DFT results

HSE predicts that a (100) film of TaV5C4 (about 12 Å thick (on the ordered crystal's own axes)) has a DOS near E<sub>F</sub> (about ±0.2 eV) of 0.465 states/eV per atom.
MS-PBEl predicts that InNi<sub>9</sub>Sb<sub>2</sub> [P4/mmm, tetragonal] has a DOS near E<sub>F</sub> (about ±0.4 eV) of 0.693 states/eV per atom.
HSE gives Pd4Cu3Sn2 [C2/m] an E<sub>f</sub> of -0.49 eV/atom.
vdW-DF gives the (100) facet of CaIn<sub>2</sub>Ni<sub>2</sub> [I4/mmm, tetragonal] (slab thickness = 6.5 Å) a DOS near E<sub>F</sub> (about ±0.2 eV) of 0.617 states/eV per atom.
HSEsol predicts that D024 TiPt3 [P63/mmc] has a DOS near E<sub>F</sub> (about ±0.4 eV) of 0.249 states/eV per atom.
GGA-PBEsol predicts that the (10-10) facet of MoSb<sub>2</sub>Y<sub>6</sub> [P-62m, hexagonal] (slab thickness = 21.0 Å) has a computed E<sub>gap</sub> of 0.00 eV.
r²SCAN gives the (001) facet of MgScZn<sub>3</sub> [Cmcm, orthorhombic] (slab thickness = 4.3 Å) a specific surface energy of 1.29 J/m².
SCAN+rVV10 gives RhSiTi [Pnma, orthorhombic] (remark: doubtful: it includes the strain energy of another functional's geometry) an E<sub>f</sub> of -1.10 eV/atom.